Simulation summary

At the r2SCAN+rVV10 level, Cl₉Cs₃Hg₂Mn [No. 164] shows a formation energy per atom of -1.7 eV per atom.
At the r²SCAN level, YPt2Zn9 [I41/amd] shows a formation energy per atom of -0.4 eV per atom.